crystal & space group & theory & remark & enthalpy of formation [eV/atom] & observed \\
\hline
chalcopyrite CuGaSe2 & - & LDA & doubtful: it includes the strain energy of another functional's geometry & -0.39 & formation enthalpy -316.6 kJ/mol \\
MnP-type PdGe & - & PBEsol & - & -0.52 & - \\
WMo2S3Se3 & Cm, #8 & LDA & doubtful: it includes the strain energy of another functional's geometry & -0.90 & - \\
HfSiO4 & Fmmm & PBEsol & - & -3.06 & HfSiO4 (hafnon (zircon structure), I41/amd): formation enthalpy -2050.6 kJ/mol (298 K, drop solution calorimetry) \\
ordered Ta0.5Nb0.5P2 & Cm, #8 & PBE & doubtful: it includes the strain energy of another functional's geometry & -0.72 & - \\
Fe2P-type Pd2Si & - & PBEsol & doubtful: it includes the strain energy of another functional's geometry & -0.72 & formation enthalpy -240 kJ/mol, or -0.828 eV/atom (298 K) \\
Cs2CrS2 & Ibam, #72 & PBE & doubtful: it includes the strain energy of another functional's geometry & -1.07 & - \\
Al3PAsSb & P3m1 & r2SCAN & - & -0.48 & - \\